{"formula": "PZT 60/40 (Pb5Zr3Ti2O15)", "sg": "Cm, #8", "case": "Ga atom occupying a Pb lattice site (site 3 of 5), substitution level 1/5", "xc": "DFT-r2SCAN", "total magnetic moment per cell [μB]": 1, "largest on-site spin moment [μB]": 0.152}
{"formula": "MnSb2F12", "case": "Sn atom occupying a Sb lattice site in a sheet, doped with 25% tin", "xc": "r2SCAN+rVV10", "total magnetic moment per cell [μB]": 9, "largest on-site spin moment [μB]": 4.062}
{"formula": "ZrSnS2Se2", "sg": "P3m1, #156", "case": "Bi atom occupying a Sn lattice site, substitution level 1/4", "xc": "PBE+D3(BJ)", "remark": "doubtful", "total magnetic moment per cell [μB]": 0.158, "largest on-site spin moment [μB]": 0.016}
{"formula": "willemite-II trisilicon tetranitride", "case": "C atom occupying a N lattice site, substitution level 1/16", "xc": "DFT-PBEsol", "total magnetic moment per cell [μB]": 1, "largest on-site spin moment [μB]": 0.355}
{"formula": "scandium indium aluminum nitride (ScInAlN3)", "sg": "P-3m1, #164", "case": "O atom occupying a N lattice site (next to 6 In), substitution level 1/24", "xc": "DFT-PBE", "remark": "doubtful", "total magnetic moment per cell [μB]": 0.189, "largest on-site spin moment [μB]": 0.017}
{"formula": "Bi2Sb4Te9", "case": "neutral Sb monovacancy (site 1 of 4) in a sheet, 30-atom supercell", "xc": "DFT-PBEsol", "remark": "doubtful: the moment doesn't fit the electron count, so bands are partly filled on this k-mesh", "total magnetic moment per cell [μB]": 0.603, "largest on-site spin moment [μB]": 0.096}
{"formula": "Hf3GeO8", "sg": "P-43m", "case": "neutral F interstitial, 24-atom cell", "xc": "TASK", "total magnetic moment per cell [μB]": 1, "largest on-site spin moment [μB]": 0.085}
{"formula": "strontium manganese oxide (Sr2MnO4)", "sg": "I4/mmm, #139", "case": "neutral O monovacancy (next to 1 Mn), 28-atom supercell", "xc": "DFT-PBEsol", "remark": "doubtful: the moment doesn't fit the electron count, so bands are partly filled on this k-mesh", "total magnetic moment per cell [μB]": 0.683, "largest on-site spin moment [μB]": 3.131}
{"formula": "calcium magnesium fluoride (CaMgF4)", "sg": "P4/mmm, #123", "case": "Ag atom occupying a Ca lattice site, substitution level 1/4", "xc": "DFT-PBEsol", "total magnetic moment per cell [μB]": 1, "largest on-site spin moment [μB]": 0.558}
{"formula": "CsKHI", "sg": "P4mm", "case": "Se substituting for I, 1 in 8", "xc": "DFT (LDA)", "total magnetic moment per cell [μB]": 1, "largest on-site spin moment [μB]": 0.109}
{"formula": "NaSbO2", "sg": "C2/c", "case": "neutral Sb vacancy, 32-atom cell", "xc": "LAK", "total magnetic moment per cell [μB]": 1, "largest on-site spin moment [μB]": 0.086}
{"formula": "barium cadmium phosphide (BaCd2P2)", "sg": "P-3m1, #164", "case": "neutral Cd antisite on the P site, 30-atom supercell", "xc": "DFT-PBE", "remark": "doubtful: the moment doesn't fit the electron count, so bands are partly filled on this k-mesh", "total magnetic moment per cell [μB]": 0.688, "largest on-site spin moment [μB]": 0.060}
{"formula": "barium tin titanium oxide (Ba2SnTiO6)", "sg": "Fm-3m, #225", "case": "Bi atom occupying a Ti lattice site, substitution level 1/4", "xc": "DFT-PBE", "remark": "doubtful", "total magnetic moment per cell [μB]": 0.926, "largest on-site spin moment [μB]": 0.374}
{"formula": "YLuCl6", "case": "Te substituting for Cl in a sheet, 1 in 24", "xc": "DFT-PBEsol", "total magnetic moment per cell [μB]": 1, "largest on-site spin moment [μB]": 0.506}
{"formula": "magnesium zinc oxide (MgZnO2)", "sg": "P3m1, #156", "case": "Ag atom occupying a Mg lattice site (site 3 of 3), doped with 16.7% silver", "xc": "PBEsol+D3(BJ)", "remark": "doubtful", "total magnetic moment per cell [μB]": 0.064, "largest on-site spin moment [μB]": 0.033}
{"formula": "Sn2GeSiO8", "sg": "Pmmm", "case": "Bi substituting for Sn (site 2 of 2), 1 in 8", "xc": "PBEsol+D3(BJ)", "remark": "doubtful", "total magnetic moment per cell [μB]": 0.095, "largest on-site spin moment [μB]": 0.017}